Crystal	Symmetry	Case	Method	Remark	Result
single K atom on suspended single-layer GaSe with one V_Se in the top face	-	where it lands from below	r2SCAN+rVV10	-	K Bader charge 0.89 e; Hirshfeld spin population of K, N↑ − N↓ 0.00 μ_B; spin moment of the whole cell (N↑ − N↓) 1 μ_B; r_min(K–Se) 3.24 angstrom
tetragonal Ga8CoLu2	P4/mmm	r2SCAN structure	HSE	-	ρ₀λ product along a (constant mean free path approximation) 11.2 ×10⁻¹⁶ Ω m²; ρλ along the c axis at constant λ 27.6 ×10⁻¹⁶ Ω m²; resistivity scaling figure of merit ρλ (constant-λ approximation, from orientation-averaged σ) 14.0 ×10⁻¹⁶ Ω m²
OH-terminated amorphous SiO2 (4.1 OH nm⁻²)	-	etch step (*O)SiF3 + H2S(g) → *OH + SiF3(SH)(g) (H2S breaking the last Si-O back bond; once the site has reacted with 2 HF), at the Si that starts bonded to F at 1.56, F at 1.57, F at 1.57 and O at 1.60 Å, whose 1.60 Å bond breaks, 1.45 nm² cell	transition-state theory on r2SCAN+rVV10	this method missed its lab check on barriers; one patch of a glass that a learned potential made; one site of one small amorphous model; the surface is metastable, as it has a lower form	log10 of the reaction rate per free site in s⁻¹ from the gas phase at 1 Torr and 25 °C -16.5; log10 of the reaction rate per free site in s⁻¹ from the gas phase at 1 Torr and 250 °C -8.7; log10 of the reaction rate per free site in s⁻¹ from the gas phase at 1 Torr and 600 °C -4.3; base-10 logarithm of the first-order rate constant in s⁻¹ for reaction of the adsorbed reactant at 25 °C -13.1; base-10 logarithm of the first-order rate constant in s⁻¹ for reaction of the adsorbed reactant at 250 °C -2.6; base-10 logarithm of the first-order rate constant in s⁻¹ for reaction of the adsorbed reactant at 600 °C 2.9
loss of Cl⁻ from TaF3Cl on gas-phase electron attachment to leave neutral TaF3	-	-	r2SCAN-D4//ωB97X-D3(BJ)	not checked against measurements	thermodynamic threshold (T = 0 K) 0.86 eV
interstitial Cu in amorphous TiSi2O6	-	charge +1, Fermi level at mid-gap, mean over cells' lowest sites	r²SCAN	not checked against measurements; a learned potential made the glass	solution energy relative to bulk Cu 0.24 eV; insertion energy relative to an isolated Cu atom -3.66 eV
gallium nitride	-	phosphorus-on-nitrogen substitution paired with interstitial hydrogen (P_N–H_i), charge 0, spin 1/2, about Cs symmetry	r2SCAN on HSE06 geometries	this charge is never the stable one	total spin population on the Ga atoms 0.26 electrons; total spin population on the H atoms 0.35 electrons; total spin population on the N atoms 0.24 electrons; total spin population on the P atoms 0.15 electrons
tetragonal titanium aluminide	P4/mmm	freestanding [100]-oriented nanowire, 0.85 nm in diameter,, indices of the four-atom cell, 14 atoms per repeat, as Al7Ti7	r²SCAN	magnetic here, unlike the bulk, perhaps spuriously	density of states at the Fermi level 0.347 states/(eV atom)
initially bare monoclinic HfO2(-111), after replacing 6.9 O per nm² by S	-	reaction O(surface) + 1/2 S2(g) → S(surface) + 1/2 O2(g), 1.31 nm² cell	RPBE//r2SCAN+rVV10	not checked against measurements; a rebuilt layer, which a real surface needn't reach	coverage-averaged reaction energy, 0 → this coverage 1.91 eV